DFT results

Calculations on Al4SbAs3 (P-43m) (+1.5% equibiaxial strain in (001)) with MACE-MPA-0+D3(BJ) (machine-learned potential) (remark: without LO-TO splitting) yield a top optical phonon of 335 cm⁻¹.

Calculations on V6BC3 (Amm2) with PET-OMAD-S (machine-learned potential) yield a volume of 9.0 Å³ per atom.

Calculations on a two-dimensional structure of W2Se3Te with DFT (r2SCAN) (remark: doubtful) yield an ionization potential of 5.37 eV.

With DFT (PBE), we obtain for 4H-SiC (+2.4% equibiaxial strain in (0001)) an energy relative to the unstrained cell of 20.61 meV/atom and a mean in-plane stress, positive in tension of 12.57 GPa.

Calculations on Ta2O5 (I4/mmm) with DFT (LDA) yield a lattice constant a of 5.221 Å, a lattice constant c of 9.562 Å, a density of 5.629 g/cm³ and a mean distance to the nearest neighbour of 1.900 Å. In experiments on Ta2O5 (phase not stated), the density is 8.2 g/cm³ (given as specific gravity).

With DFT (PBE), we obtain for AuCu3Sn4 (P2/m) (+0.8% equibiaxial strain in (001)) a volume of 20.6 Å³ per atom.

Calculations on tetragonal SnP with DFT (r2SCAN) yield a density of states within about 0.2 eV of the Fermi level of 0.244 states/eV per atom and a mean Fermi velocity of 13.82 10⁵ m/s.

Calculations on TiMo4Cr3N8 (P3m1) with DFT (r2SCAN) yield an energy of formation of -0.64 eV per atom.